crystal & space group & method & Ta–neighbour distance averaged over the 9 closest atoms [Å] \\
\hline
CuNbSb$_{3}$Ta & I2$_{1}$2$_{1}$2$_{1}$, No. 24 & r²SCAN & 2.879 \\